{"formula": "Bi4SiSe7", "sg": "P-3m1, no. 164", "xc": "r2SCAN+rVV10", "bulk modulus K [GPa]": 36}
{"formula": "AlB2-type TiB2", "sg": "P6/mmm, no. 191", "xc": "DFT (r2SCAN)", "resistivity × MFP, worst axis [×10⁻¹⁶ Ω m²]": 26.2}
{"formula": "Mn2Pd9Au", "sg": "P4/mmm, no. 123", "xc": "DFT (r2SCAN)", "bulk modulus K [GPa]": 166}
{"formula": "ScMoN2", "sg": "R-3m, no. 166", "xc": "DFT (r2SCAN)", "absorptive part of the interband relative permittivity at 3 eV": 12, "absorptive part of the interband relative permittivity at 5 eV": 7.6}
{"formula": "HgB12H12", "sg": "C2/c", "xc": "DFT (r2SCAN)", "calculated band gap Eg [eV]": 2.7}
{"formula": "ZrPdZn2", "sg": "F-43m", "xc": "DFT (r2SCAN)", "bare Drude plasma energy [eV]": 3.62, "energy of the lowest plasmon mode [eV]": 13.88, "onset of interband transitions [eV]": 0.39, "plasmonic quality factor −ε1/ε2 at 633 nm": 0.12, "αs (opaque sample) [%]": 47, "luminous transmittance of a 10 nm thick film [%]": 31}
{"formula": "Ba3Pt4In2", "sg": "C2/m", "xc": "DFT (r2SCAN)", "Ba 5d partial density of states at the Fermi level per eV per Ba atom": 0.28, "Pt 5d partial density of states at the Fermi level per eV per Pt atom": 0.18, "In 5s partial density of states at the Fermi level per eV per In atom": 0.075, "In 5p partial density of states at the Fermi level per eV per In atom": 0.38}
{"formula": "Ti2SbS6", "sg": "C2/m, no. 12", "xc": "r2SCAN+rVV10", "number of 3d electrons per titanium atom in filled states": 2.6, "normalized first moment of the occupied Ti 3d projected density of states about EF [eV]": -3.27, "number of 5s electrons per antimony atom in filled states": 1.6, "normalized first moment of the occupied Sb 5s projected density of states about EF [eV]": -10.06, "number of 5p electrons per antimony atom in filled states": 2.4, "number of 3p electrons per sulfur atom in filled states": 4.5}